Simulation summary

* amorphous In-Ga-Zn oxide (In:Ga:Zn = 1:3:6), 11 O atoms (those within 4 Å of the defect) at an O vacancy (charge 0; the missing O was bonded to 2 Ga and 1 Zn; nearest metals Ga at 1.3 Å, Ga at 1.7 Å, Zn at 2.3 Å, Ga at 3.1 Å and Zn at 3.1 Å): r2SCAN (remark: not checked against measurements; a learned potential made the glass) mean initial-state O 1s binding-energy shift (relative to the same atoms without the defect) 0.03 eV
* Cu vacancy in the (311) surface of fcc Cu, ideal cut: r²SCAN + transition-state theory with r²SCAN vibrations (remark: this method missed its lab check on pure metals' adatoms) log10 of the defect's own diffusion coefficient in cm²/s at 300 °C (across [0-11]) -8.5, log10 of the surface mass-transport diffusivity δD in cm³/s at 100 °C (across [0-11]) -24.7, log10 of the surface mass-transport diffusivity δD in cm³/s at 300 °C (across [0-11]) -19.0, log10 of the surface mass-transport diffusivity δD in cm³/s at 400 °C (across [0-11]) -17.4